Calculated properties

r2SCAN+rVV10 predicts that Fe (110) on top of Sr-terminated orthorhombic perovskite-type SrHfO3 (101) has an interfacial separation of 2.48 Å. r2SCAN+rVV10 predicts that Fm-3m RbCl(100) on I4/mmm Na4OI2(001), fit 2 has an ideal work of separation (W_sep) of 0.153 J m-2, a shortest distance across the interface of 3.06 Å and an interface dipole of -0.155 eV. r2SCAN+rVV10 predicts that cubic KCl (100) covered by cubic Ti2C (100) (remark: this method failed a lab check: work of separation) has an ideal work of separation (W_sep) of 0.472 J m-2. r2SCAN+rVV10 gives cubic MgO (100) covered by orthorhombic Y3Ge4 (001) a shortest distance across the interface of 2.41 Å and an interface dipole of 1.17 eV. r2SCAN+rVV10 with HSE06 band edges gives Fm-3m Pt(111) on P63/mmc WS2(0001) (remark: this method failed a lab check: a barrier's change between two metals on one substrate) an n-SBH of 0.945 eV and a p-SBH of 0.559 eV. r2SCAN+rVV10 with HSE06 band edges gives monolayer WS2 stacked on monolayer WSe2 an electron barrier from WSe2 into WS2 of -0.280 eV. r2SCAN+rVV10 gives P42/mnm TaO2(100) on F-43m AlSb(111)A, fit 2 (remark: this method failed a lab check: work of separation) an ideal work of separation (W_sep) of 1.41 J m-2. r2SCAN+rVV10 gives hexagonal CuAlO2 (10-10) covered by cubic NaCl (100) an ideal work of separation (W_sep) of 0.288 J m-2, a shortest distance across the interface of 2.71 Å and an interface dipole of -0.677 eV.